Calculated properties

Compound	Symmetry	System	Method	Computed widest gap near the Fermi level [eV]	Computed gap between filled and empty levels [eV]
orthorhombic CsRb2MgBr5	Immm	substitutional Ca impurity at the Rb site (CaRb), 1 of 8 replaced	HSE	4.499	0.000